Calculated properties

crystal, system, theory, remark, result
Al₅O₁₂Y₃ garnet, W_Y, HSE06 hybrid DFT, -, minimum W–O interatomic distance in charge state 0 2.24 angstrom; off-centre displacement of the W atom at charge 0 0.00 angstrom; minimum W–O interatomic distance in charge state -1 2.26 angstrom; off-centre displacement of the W atom at charge -1 0.16 angstrom
α-Al₂O₃, W_Al, r2SCAN meta-GGA, this charge state isn't settled, minimum W–O interatomic distance in charge state -2 2.11 angstrom; off-centre displacement of the W atom at charge -2 0.11 angstrom; minimum W–O interatomic distance in charge state -4 2.08 angstrom; off-centre displacement of the W atom at charge -4 0.36 angstrom
baddeleyite-type HfO₂, W_Hf, HSE06 hybrid DFT, -, minimum W–O interatomic distance in charge state -1 2.04 angstrom; off-centre displacement of the W atom at charge -1 0.11 angstrom; minimum W–O interatomic distance in charge state -2 2.03 angstrom; off-centre displacement of the W atom at charge -2 0.47 angstrom